Calculated properties

- ordered Cd0.6Zn0.4Se0.6Te0.4 (Cm, No. 8), uniaxially strained by -1.5% along [100]: Stillinger-Weber (force field) mean atomic volume 27.7 Å^3/atom
- PbSnBi2 (Fm-3m, No. 225): HSE06 hybrid DFT calculated energy gap 0.00 eV
- UPdSb2 (P4/nmm), +3% biaxial strain in the (001) plane: DFT (PBEsol) lattice parameter along the a axis 4.433 angstrom, unit-cell edge length c 9.140 angstrom, D_calc 10.87 g/cc, mean distance to the closest neighbouring atom 2.943 angstrom, minimum first-shell distance around Sb 2.758 angstrom, longest Sb bond length in the first coordination shell 3.248 angstrom
- Lu2AsO2 (I4/mmm, No. 139): DFT (PBEsol) formation enthalpy -2.68 eV atom⁻¹
- C6H6In2Cl2Se4 (P-1), at 1 GPa: HSE06+D3 D_calc 3.364 g/cc, mean distance to the closest neighbouring atom 1.475 angstrom, average first-shell bond length around the Cl site 1.729 angstrom
- hexagonal titanium diboride: r2SCAN meta-GGA formation enthalpy -1.12 eV atom⁻¹ [measured: formation enthalpy = -323.84 kJ/mol (AlB2 type, 298 K)]
- TiNb5NiPt (Pmm2, No. 25), biaxial ε_∥ = -1.5%, (100) plane: HSE06 hybrid DFT calculated energy gap 0.00 eV
- Ba4Al2Ge2AsP (Pm): HSE06 hybrid DFT calculated min. direct gap 0.874 eV, median energy of optical transitions 2.702 eV